According to DFT (r2SCAN), Cu substituting for Si at the coincidence interface of Si-terminated CoSi2(111) with N-terminated WC-type TaN(0001) (one solute atom per 0.86 nm², matched at 7:12 surface cells, rotated by 10.9°, TaN strained by -2.2% and -2.2%) (remark: not checked against measurements; an idealized interface, with no sites tried inside the TaN; a lower structure may exist; the clean interface may be only metastable; the conductor would break within itself first; the fracture surfaces are metastable) has a free-surface segregation energy from a substitutional site in bulk CoSi2 (negative if bound) (solute on the CoSi2 fracture surface) of -0.25 eV.